Task: estimate the r2SCAN meta-GGA result for Ga<sub>4</sub>Ti<sub>2</sub>Hf (space group I4/mmm).
Answer: reflectance (450 nm) 47 %, reflectance (550 nm) 44 %, reflectance (633 nm) 50 % and reflectance (650 nm) 50 %

Q: What does r2SCAN meta-GGA give for Ru<sub>2</sub>Mg<sub>2</sub>As (space group P4/mbm)?
A: The reflectance (450 nm) is 43 %, the reflectance (550 nm) is 48 %, the reflectance (633 nm) is 54 % and the reflectance (650 nm) is 55 %.

Task: estimate the r2SCAN meta-GGA result for VW4Cr5 (space group P4/mmm).
Answer: reflectance (450 nm) 57 %, reflectance (550 nm) 59 %, reflectance (633 nm) 60 % and reflectance (650 nm) 61 %

Task: estimate the r2SCAN meta-GGA result for AlMgLa (space group P6<sub>3</sub>/mmc).
Answer: reflectance (450 nm) 66 %, reflectance (550 nm) 63 %, reflectance (633 nm) 58 % and reflectance (650 nm) 57 %

Q: What does r2SCAN meta-GGA give for Ga<sub>9</sub>In<sub>2</sub>Ca<sub>3</sub> (space group Immm)?
A: The reflectance (450 nm) is 67 %, the reflectance (550 nm) is 65 %, the reflectance (633 nm) is 64 % and the reflectance (650 nm) is 63 %.

Q: What does r2SCAN meta-GGA give for RuTa<sub>3</sub> (space group Immm)?
A: The reflectance (450 nm) is 61 %, the reflectance (550 nm) is 61 %, the reflectance (633 nm) is 61 % and the reflectance (650 nm) is 61 %.

Task: estimate the r2SCAN meta-GGA result for In<sub>3</sub>Ag<sub>2</sub>CuMg<sub>3</sub> (space group P-62m).
Answer: reflectance (450 nm) 79 %, reflectance (550 nm) 76 %, reflectance (633 nm) 74 % and reflectance (650 nm) 73 %

Task: estimate the r2SCAN meta-GGA result for CrV<sub>2</sub>Ti (space group P4/mmm).
Answer: reflectance (450 nm) 53 %, reflectance (550 nm) 52 %, reflectance (633 nm) 48 % and reflectance (650 nm) 48 %

Q: What does r2SCAN+rVV10 give for La<sub>8</sub>Sb<sub>4</sub>AsTe<sub>3</sub> (space group R-3m)?
A: The reflectance (450 nm) is 33 %, the reflectance (550 nm) is 34 %, the reflectance (633 nm) is 31 % and the reflectance (650 nm) is 30 %.

Task: estimate the r2SCAN meta-GGA result for Zn<sub>2</sub>Ir<sub>2</sub>RhMgY<sub>3</sub> (space group Amm2).
Answer: reflectance (450 nm) 58 %, reflectance (550 nm) 55 %, reflectance (633 nm) 56 % and reflectance (650 nm) 57 %

Task: estimate the r2SCAN meta-GGA result for In<sub>2</sub>CrTi<sub>3</sub>C<sub>2</sub> (space group P3m1).
Answer: reflectance (450 nm) 47 %, reflectance (550 nm) 52 %, reflectance (633 nm) 53 % and reflectance (650 nm) 52 %

Q: What does r2SCAN meta-GGA give for Ba2CaAg3Sn4 (space group P-4m2)?
A: The reflectance (450 nm) is 47 %, the reflectance (550 nm) is 45 %, the reflectance (633 nm) is 50 % and the reflectance (650 nm) is 51 %.

Task: estimate the r2SCAN meta-GGA result for Nb3AuGa2 (space group Cmmm).
Answer: reflectance (450 nm) 49 %, reflectance (550 nm) 50 %, reflectance (633 nm) 52 % and reflectance (650 nm) 53 %

Q: What does r2SCAN meta-GGA give for ZnPdTi (space group P4/nmm)?
A: The reflectance (450 nm) is 58 %, the reflectance (550 nm) is 64 %, the reflectance (633 nm) is 65 % and the reflectance (650 nm) is 64 %.

Q: What does r2SCAN meta-GGA give for Cu<sub>2</sub>RhSr (space group R-3m)?
A: The reflectance (450 nm) is 54 %, the reflectance (550 nm) is 52 %, the reflectance (633 nm) is 51 % and the reflectance (650 nm) is 50 %.

Q: What does r2SCAN meta-GGA give for Ga<sub>2</sub>ZnAuSc<sub>4</sub> (space group R-3m)?
A: The reflectance (450 nm) is 47 %, the reflectance (550 nm) is 48 %, the reflectance (633 nm) is 52 % and the reflectance (650 nm) is 53 %.

Task: estimate the r2SCAN+rVV10 result for IrS<sub>2</sub> (space group P-1).
Answer: reflectance (450 nm) 44 %, reflectance (550 nm) 43 %, reflectance (633 nm) 44 % and reflectance (650 nm) 43 %

Q: What does r2SCAN meta-GGA give for LaMoB3 (space group P21/m)?
A: The reflectance (450 nm) is 50 %, the reflectance (550 nm) is 50 %, the reflectance (633 nm) is 53 % and the reflectance (650 nm) is 54 %.

Task: estimate the r2SCAN meta-GGA result for LaMgPd2Ge2 (space group P-3m1).
Answer: reflectance (450 nm) 37 %, reflectance (550 nm) 36 %, reflectance (633 nm) 41 % and reflectance (650 nm) 46 %

Task: estimate the r2SCAN meta-GGA result for Al<sub>3</sub>V<sub>5</sub> (space group I4/mmm).
Answer: reflectance (450 nm) 56 %, reflectance (550 nm) 54 %, reflectance (633 nm) 55 % and reflectance (650 nm) 55 %

Q: What does r2SCAN meta-GGA give for PtRh<sub>2</sub>Ta (space group P4/mmm)?
A: The reflectance (450 nm) is 60 %, the reflectance (550 nm) is 62 %, the reflectance (633 nm) is 59 % and the reflectance (650 nm) is 57 %.

Q: What does r2SCAN meta-GGA give for AgPd<sub>3</sub>Sr<sub>2</sub>Sb<sub>4</sub> (space group P-4m2)?
A: The reflectance (450 nm) is 27 %, the reflectance (550 nm) is 39 %, the reflectance (633 nm) is 58 % and the reflectance (650 nm) is 60 %.

Q: What does r2SCAN meta-GGA give for Au<sub>5</sub>PtY<sub>6</sub> (space group Immm)?
A: The reflectance (450 nm) is 30 %, the reflectance (550 nm) is 36 %, the reflectance (633 nm) is 49 % and the reflectance (650 nm) is 55 %.

Task: estimate the r2SCAN meta-GGA result for SrPt2ZnGa (space group I-4m2).
Answer: reflectance (450 nm) 49 %, reflectance (550 nm) 49 %, reflectance (633 nm) 57 % and reflectance (650 nm) 57 %